Calculated properties

one Rh atom on free-standing monolayer 1H-MoTe2 with O in place of one Te of the upper face, at its deepest site by r²SCAN+rVV10 -> nearest-neighbour Rh–Te distance 2.53 Å